Formula; Symmetry; Method; Remark; Result
K3Mg2VF9; P-3m1; r2SCAN+SOC; -; "magnetic anisotropy constant -0.0089 MJ/m³; magnetic anisotropy energy -0.011 meV per magnetic atom"
Mn5Si3-type Y5Si3(10-10)/tetragonal niobium phosphide (001); -; r2SCAN+rVV10; the work of separation and contact potential missed their lab checks; "work of separation 2.44 J/m²; contact potential -1.52 eV"
BaRhB; P4/nmm; r2SCAN+rVV10; -; "field gradient Vzz (Ba) -15.9 ×10²¹ V/m²; field gradient's asymmetry (Ba) 0.00; quadrupole coupling size (Ba) 90.9 MHz; highest NQR line (Ba) 45.4 MHz"
MgRhPt2; P4/mmm; DFT (r2SCAN); -; "field gradient Vzz (Pt) -11.0 ×10²¹ V/m²; field gradient's asymmetry (Pt) 0.09"